| Compound | Symmetry | Case | Theory | Result |
|---|---|---|---|---|
| Cu1 La2 S5 Sb1 | Ima2, No. 46 | - | DFT (PBEsol) | lowest zone-centre optic mode frequency (negative when imaginary) 30.10 cm^-1 |
| In5 Mg2 O2 Y1 | I4/mmm, No. 139 | - | r2SCAN+rVV10 | electronic density of states near the Fermi level (within about 0.4 eV) 0.392 states/eV per atom |
| SrMgAg2Zn2 | P-3m1 | - | DFT (PBEsol) | lowest zone-centre optic mode frequency (negative when imaginary) 63.33 cm^-1; ρph(300 K) in the ab plane 7.726 μΩ·cm; c-axis resistivity due to electron-phonon scattering at 300 K 26.48 μΩ·cm; electron-phonon coupling parameter 0.347; mean free path of electrons at 300 K 12.40 nm |
| F1 Ga1 S1 | R3m, No. 160 | at 8 gigapascals | rVV10 | atomic volume 16.8 Å^3/atom |
| Ba2 O6 Pb1 Zr1 | Fm-3m, No. 225 | +1% [111] uniaxial strain | PBEsol0 | calculated smallest valence-to-conduction band gap at the same k-point 4.538 eV |
| B2 In1 Nb2 | Cmmm, No. 65 | - | PET-MAD-S 1.6 (machine-learned potential) | compression modulus 127 GPa |
| Mg4 Rb1 Sb3 | P4/mmm, No. 123 | - | hybrid DFT (HSE06) | calculated smallest valence-to-conduction band gap at the same k-point 1.618 eV |
| NaS | P-1 | - | hybrid DFT (HSE06) | calculated smallest valence-to-conduction band gap at the same k-point 2.938 eV |